First-principles data

1. InAl3As4 (space group No. 215), F interstitial, alloy with ordered site occupancies: DFT (r2SCAN) distance from the F atom to its nearest neighbour, Al (charge +1) 1.76 Å, distance from the F atom to its nearest neighbour, Al (charge -1) 1.96 Å